Simulation summary

compound	space group	case	theory	result	expt.
BaAg2GeSSe3	P1	-2% uniaxial strain along [100]	HSE06	calculated lowest direct band-gap energy E_dir 1.421 eV; strain energy 1.414 meV per atom; longitudinal stress in uniaxial tension (+) or compression (−) -0.846 GPa	-
orthorhombic Rh5Ge3	Cmmm, #65	-	r²SCAN	crystallographic density Dx 10.90 g/cm3; mean NN distance 2.527 angstrom; length of lattice vector a 7.034 angstrom; b lattice parameter 8.178 angstrom; unit-cell parameter c 3.878 angstrom; average first-shell bond length around the Ge site 2.694 angstrom	Rh5Ge3 (orthorhombic, Pbam): density = 11 g/cm³ (X-ray)
hexagonal Ru7Rh	P-6m2, #187	-	r2SCAN+SOC	calculated energy gap 0.0 eV	-
YCoSi	P4/nmm	-	SevenNet-l3i5 (machine-learned potential)	elastic stiffness c44 51.17 GPa; Poisson's ratio (Voigt–Reuss–Hill average) 0.284; longitudinal wave velocity of the polycrystalline aggregate 5.168 km/s; speed of sound (shear waves, polycrystal) 2.836 km/s; θD from elastic constants 361.9 K	-